Computed values

Within LDA, ScIn2AlN4 (Cmmm, No. 65) (-2% uniaxial strain along [001]) is found to have an average volume per atom of 10.9 Å³ per atom.